* RhSF (P3m1, trigonal): r²SCAN+rVV10 and r²SCAN max. longitudinal piezo coefficient e 0.28 C/m², maximum longitudinal piezoelectric strain coefficient 3.7 pC/N, max. shear d coefficient 4.9 pC/N, magnitude of the hydrostatic piezoelectric strain constant 7.4 pC/N, longitudinal piezoelectric g constant maximised over direction 78.0 mV m/N, largest electromechanical coupling k_t² 3.6 %
* cadmium zinc telluride (CdZn3Te4) (P-43m, cubic): r²SCAN and r²SCAN+rVV10 (remark: signs depend on the cell's orientation) electronic contribution to the Pockels coefficient r41 -3.77 pm/V